DFT results

SG4 run on Ga3Al3Sr4 (Amm2, no. 38) (remark: doubtful: the cell and its end members may not have kept one structure) finished: Sr2Ga3–Sr2Al3 mixing energy (Cmcm endmembers as reference) = 0.142 meV/atom
PET-OMAD-S (machine-learned potential) run on GaAl5Sr4 (Amm2, no. 38) (remark: doubtful: the cell and its end members may not have kept one structure) finished: Sr2Ga3–Sr2Al3 mixing energy (Cmcm endmembers as reference) = -1.192 meV/atom